DFT results

gas-phase ion-pair formation e⁻ + Sn(CH2tBu)Cl3 → Sn(CH2tBu)Cl2⁺ + Cl⁻ + e⁻
functional: PBE0-D3(BJ)//ωB97X-D3(BJ)
remark: not checked against measurements
0 K thermochemical threshold energy: 7.51 eV

dissociative attachment of a free electron to MoCl2Br2 (gas phase, products MoCl2Br⁻ and Br)
functional: B2GP-PLYP-D3(BJ)//ωB97X-D3(BJ)
remark: not checked against measurements
0 K thermochemical threshold energy: 0.53 eV

dissociative ionization of gaseous Ru(CO)2(NH3) by electron impact to give Ru(CO)(NH3) + CO⁺ + 2 e⁻
functional: PBE0-D3(BJ)//ωB97X-D3(BJ)
remark: not checked against measurements
0 K thermochemical threshold energy: 16.03 eV

gas-phase ion-pair formation e⁻ + MoCl5(SMe) → MoCl4(SMe)⁺ (rearranged) + Cl⁻ + e⁻
functional: PBE0-D3(BJ)//ωB97X-D3(BJ)
remark: not checked against measurements
0 K thermochemical threshold energy: 6.22 eV

dissociative electron attachment to gas-phase MoF3(NH2) producing MoF3⁻ and NH2
functional: r²SCAN-D4//ωB97X-D3(BJ)
remark: not checked against measurements; a ground state's spin is unsure
0 K thermochemical threshold energy: 1.76 eV

gas-phase electron-impact dissociative ionization RuO2F2 + e⁻ → F⁺ + RuO2F + 2e⁻
functional: PBE0-D3(BJ)//ωB97X-D3(BJ)
remark: not checked against measurements
0 K thermochemical threshold energy: 20.49 eV

electron-impact dissociative attachment of NbF2Cl gas forming NbFCl and F⁻
functional: PBE0-D3(BJ)//ωB97X-D3(BJ)
remark: not checked against measurements
0 K thermochemical threshold energy: 2.55 eV

gas-phase dissociative attachment (e + Mo(NH3) → NH3 + Mo⁻)
functional: CCSD(T)//ωB97X-D3(BJ)
remark: not checked against measurements; a ground state's spin is unsure
0 K thermochemical threshold energy: -0.48 eV

gas-phase dissociative electron attachment e⁻ + MoCp2Me → MoCp2 + CH3⁻
functional: ωB97M-V//ωB97X-D3(BJ)
remark: not checked against measurements
0 K thermochemical threshold energy: 1.74 eV

gas-phase dissociative electron attachment e⁻ + Si(nPr)(OMe) → Si(nPr) + OCH3⁻
functional: B2GP-PLYP-D3(BJ)//ωB97X-D3(BJ)
remark: not checked against measurements
0 K thermochemical threshold energy: 3.17 eV

electron-impact ion-pair formation of B⁺ and S⁻ from gas-phase BS
functional: B2GP-PLYP-D3(BJ)//ωB97X-D3(BJ)
remark: not checked against measurements
0 K thermochemical threshold energy: 12.19 eV

gas-phase ion-pair formation e⁻ + SiCl3(NHtBu) → SiCl3⁻ + NHtBu⁺ (rearranged) + e⁻
functional: ωB97M-V//ωB97X-D3(BJ)
remark: not checked against measurements
0 K thermochemical threshold energy: 6.44 eV